{"formula": "Sr3Pt4Si2", "sg": "C2/m", "xc": "r2SCAN", "CIE L*": 74, "a* value": -1, "CIELAB b* (+ yellow, − blue)": 3, "C*": 4}
{"formula": "V4MoMn", "sg": "P4/mmm", "xc": "r2SCAN", "CIE L*": 81, "a* value": 0.00, "CIELAB b* (+ yellow, − blue)": 4, "C*": 4}
{"formula": "YRh4P2", "sg": "P42/mnm", "xc": "r2SCAN", "CIE L*": 83, "a* value": 1, "CIELAB b* (+ yellow, − blue)": 4, "C*": 4}
{"formula": "Pt2BiTe", "sg": "P-6m2", "xc": "r2SCAN", "CIE L*": 84, "a* value": 1, "CIELAB b* (+ yellow, − blue)": 5, "C*": 5}
{"formula": "Sr2BiTe", "sg": "Cmcm", "xc": "r2SCAN+rVV10", "CIE L*": 62, "a* value": -1, "CIELAB b* (+ yellow, − blue)": -3, "C*": 3}
{"formula": "MgPd6Zn5", "sg": "Cmmm", "xc": "r2SCAN", "CIE L*": 80, "a* value": 2, "CIELAB b* (+ yellow, − blue)": 8, "C*": 9}
{"formula": "HfZrRu2", "sg": "Fm-3m", "xc": "r2SCAN", "CIE L*": 76, "a* value": 2, "CIELAB b* (+ yellow, − blue)": 4, "C*": 4}
{"formula": "ScCu4", "sg": "I4/m", "xc": "r2SCAN", "CIE L*": 81, "a* value": 1, "CIELAB b* (+ yellow, − blue)": 7, "C*": 7}